First-principles data

Crystal, System, Method, Remark, "Perpendicular kinetic energy of the ejecting fragment, t = 183.32 fs [eV]", "Perpendicular kinetic energy of the ejecting fragment, t = 240.32 fs [eV]", "Perpendicular kinetic energy of the ejecting fragment, t = 306.18 fs [eV]"
reconstructed bare monoclinic HfO₂(001) with O then replaced by 2 F at 5.7 per nm², "recoil ejection of HfF from the surface, outward normal recoil of the entire HfF group, E = 12.41 eV (3 Hf-O + 3 Hf-F bonds to the substrate, Hf depth 1.69 Å from the topmost atom), 1.06 nm² lateral cell, 0 K, 1 trajectory, ejected fragment = kicked atoms + ligands carried along − any that split off", r²SCAN molecular dynamics, "may be off, as the trajectory didn't conserve energy well", 1.05, 0.68, 0.52